Simulation summary

compound	space group	theory	result
Si3Ge3N8	Cc	PBEsol	cell parameter a 7.967 Å; lattice constant b 13.87 Å; cell length c 5.792 Å; density 4.299 g/cm3; average distance from each atom to its closest neighbor 1.756 Å; cell angle beta (conventional cell) 90.60 °
LaBiIn2O6	P-3m1	PBEsol	cell parameter a 3.771 Å; cell length c 12.43 Å; density 7.309 g/cm3; average distance from each atom to its closest neighbor 2.167 Å; shortest bond length from In to its first coordination sphere 2.083 Å; maximum first-shell bond length around indium 2.177 Å